Computed values

h-BN (space group #194), nitrogen on the boron site, at the measured lattice, charge +1, spin 1/2, about D3h symmetry, nucleus: B with 3 N at 1.44 to 1.45 Å, 4.41 Å from the atom with the most spin, mean of 6 alike by HSE06 (remark: in a test radical the isotropic part was over 25% off the all-electron value) -> isotropic ¹¹B hyperfine coupling constant 0.03 MHz, ¹¹B anisotropic hyperfine constant b (A∥ = a + 2b) 0.26 MHz
wurtzite AlN (space group P63mc), B on Al's site next to O on N's site, charge 0, spin 1/2, about Cs symmetry, nucleus: B with 3 N at 1.59 to 1.60 Å and 1 Al at 2.46 Å, part of the defect and with the most spin by HSE06 (remark: in a test radical the isotropic part was over 25% off the all-electron value) -> isotropic ¹¹B hyperfine coupling constant 111 MHz, ¹¹B anisotropic hyperfine constant b (A∥ = a + 2b) 33.8 MHz
rock-salt MgO, defect pair of a sodium dopant on a magnesium site and a boron dopant on a magnesium site, charge +1, spin 1/2, about C1 symmetry, nucleus: B with 3 O at 1.38 to 1.41 Å and 3 Mg at 2.41 to 2.45 Å, part of the defect, 2.96 Å from the atom with the most spin by r²SCAN on HSE06 geometries (remark: in a test radical the isotropic part was over 25% off the all-electron value) -> isotropic ¹¹B hyperfine coupling constant 0.02 MHz, ¹¹B anisotropic hyperfine constant b (A∥ = a + 2b) 0.68 MHz